First-principles data

1. bare (100) face of TiN, N atom (bonded to 2 C and Si) of intact adsorbed SiH3(NiPr2), adsorbed at an areal density of 0.86/nm²: r2SCAN ΔSCF on r2SCAN+rVV10 geometries (remark: its lab check passed, but had no case like this; the hole is probably overscreened in this small cell) binding energy of the N 1s photoemission line (zero at the Fermi level, calibrated using one measured line) 399.30 eV, E$_{B}$(N 1s) − E$_{B}$(substrate N 1s) 2.08 eV, core-hole screening contribution to the N 1s BE shift relative to the substrate signal 1.35 eV
2. bare (111)-oriented rhodium surface, N atom (in C8H24N4Ta; bonded to 2 C and Ta, and to Rh of the surface; one of 2 alike) of reacted Ta(NMe2)5 (split into C8H24N4Ta (on Rh) and C2H6N (on Rh)), adsorbed at an areal density of 1.01/nm²: r2SCAN ΔSCF on r2SCAN+rVV10 geometries (remark: its lab check passed, but had no case like this; other products may be lower) binding energy of the N 1s photoemission line (zero at the Fermi level, calibrated using one measured line) 398.39 eV
3. OH-terminated α-cristobalite SiO$_{2}$(101) bearing 4.9 single Si–OH groups per square nanometer, N atom (in a molecule with no bond to the surface; bonded to 3 H; accepting an H bond from O, donating an H bond to O) of intact adsorbed NH3, adsorbed at an areal density of 0.61/nm²: PBEsol ΔSCF on r2SCAN+rVV10 geometries (remark: its lab check passed, but had no case like this) N 1s core-level binding energy (CLBE, from the surface's pre-adsorption vacuum level, aligned to one measured peak) 405.80 eV
4. NH$_{2}$- and NH-covered beta-phase Si$_{3}$N$_{4}$(0001) (6.0 and 6.0 per nm², respectively), surface N atom (bonded to H and Si, and to Si of the adsorbate; donating an H bond to N; level with the adsorbate-free surface's top heavy atom) beside the adsorbed product of the step N-H* + SiHCl3 → N-SiHCl2* + HCl, adsorbed at an areal density of 0.67/nm²: r2SCAN ΔSCF on r2SCAN+rVV10 geometries (remark: its lab check passed, but had no case like this; the product may have lower forms) N 1s core-level binding energy (CLBE, from the surface's pre-adsorption vacuum level, aligned to one measured peak) 401.68 eV, E$_{B}$(N 1s) − E$_{B}$(substrate N 1s) 1.26 eV, N 1s BE shift from the substrate line (initial-state part only) 0.81 eV, core-hole screening contribution to the N 1s BE shift relative to the substrate signal 0.45 eV
5. hydroxylated ($\bar{1}$11) face of monoclinic-phase HfO$_{2}$ bearing 2.3 terminal and 2.3 bridging OH groups per square nanometer, N atom (in C9H17HfN2; bonded to 2 C and Hf, and to Hf of the surface; one of 2 alike) of the adsorbed product of the step O-H* + HfCp(NMe2)3 → O-Hf(C5H5)(NMe2)2* + HNMe2, adsorbed at an areal density of 0.76/nm²: HSE06 ΔSCF on r2SCAN+rVV10 geometries (remark: its lab check passed, but had no case like this; the product may have lower forms) N 1s core-level binding energy (CLBE, from the surface's pre-adsorption vacuum level, aligned to one measured peak) 403.16 eV
6. clean Si-Co-Si trilayer-terminated CoSi$_{2}$(111), N atom (bonded to H and 2 C, and to Si of the surface) of intact adsorbed HNMe2, adsorbed at an areal density of 0.91/nm²: RPBE ΔSCF on r2SCAN+rVV10 geometries (remark: its lab check passed, but had no case like this) binding energy of the N 1s photoemission line (zero at the Fermi level, calibrated using one measured line) 400.77 eV
7. AlN(10$\bar{1}$0) with coadsorbed NH$_{2}$ and H, one on each first-layer Al and N atom, respectively, surface N atom (bonded to 3 H and Al; donating an H bond to F, donating an H bond to N; 0.1 Å above the adsorbate-free surface's top heavy atom) beside the adsorbed product of the step N-H* + WF6 → N-WF5* + HF, adsorbed at an areal density of 1.08/nm²: HSE06 ΔSCF on r2SCAN+rVV10 geometries (remark: its lab check passed, but had no case like this; the product may have lower forms) N 1s core-level binding energy (CLBE, from the surface's pre-adsorption vacuum level, aligned to one measured peak) 404.18 eV, E$_{B}$(N 1s) − E$_{B}$(substrate N 1s) 3.24 eV
8. bare Mo(110), N atom (in H3N2; bonded to 2 H and N, and to Mo of the surface) of the adsorbed product of the step N2H4 → NHNH2* + H* (N2H4 dissociates at a bond to H), coverage 0.89 per nm²: RPBE ΔSCF on r2SCAN+rVV10 geometries (remark: the product may have lower forms) binding energy of the N 1s photoemission line (zero at the Fermi level, calibrated using one measured line) 400.48 eV
9. Ru(0001), with a quarter layer of O in hcp hollows (2×2), N atom (bonded to 3 H, and to Ru of the surface) of intact adsorbed NH3, coverage 0.99 per nm²: RPBE ΔSCF on r2SCAN+rVV10 geometries binding energy of the N 1s photoemission line (zero at the Fermi level, calibrated using one measured line) 400.13 eV
10. bare a-InGaZnO$_{4}$, N atom (bonded to 2 C and Hf, and to Ga of the surface) of intact adsorbed HfCp(NMe2)3, adsorbed at an areal density of 0.86/nm²: PBEsol ΔSCF on r2SCAN+rVV10 geometries (remark: its lab check passed, but had no case like this; one small patch, and a learned potential made the glass) N 1s core-level binding energy (CLBE, from the surface's pre-adsorption vacuum level, aligned to one measured peak) 404.22 eV
11. adsorbate-free Si(100) with buckled Si-Si dimers in a p(2×2) arrangement, N atom (bonded to 2 C and Ta, and to Si of the surface; N-C 1.49 to 1.50 Å, N-Ta 2.18 Å, N-surface Si 2.00 Å) of intact adsorbed Ta(NMe2)5, adsorbed at an areal density of 0.85/nm²: r2SCAN ΔSCF on r2SCAN+rVV10 geometries (remark: its lab check passed, but had no case like this; partly dissociated, with a bond stretched by over 18%; at best metastable, as a reacted form is lower) N 1s core-level binding energy (CLBE, from the surface's pre-adsorption vacuum level, aligned to one measured peak) 405.48 eV
12. bare (0001) surface of α-Al$_{2}$O$_{3}$, N atom (bonded to 3 C, and to Al of the surface) of intact adsorbed NMe3, adsorbed at an areal density of 0.73/nm²: r2SCAN ΔSCF on r2SCAN+rVV10 geometries N 1s core-level binding energy (CLBE, from the surface's pre-adsorption vacuum level, aligned to one measured peak) 406.02 eV
13. bare (110) face of RuAl, N atom (bonded to 2 C and Si) of intact adsorbed SiH3(NEt2), adsorbed at an areal density of 1.00/nm²: PBEsol ΔSCF on r2SCAN+rVV10 geometries (remark: its lab check passed, but had no case like this; at best metastable, as a reacted form is lower) binding energy of the N 1s photoemission line (zero at the Fermi level, calibrated using one measured line) 398.70 eV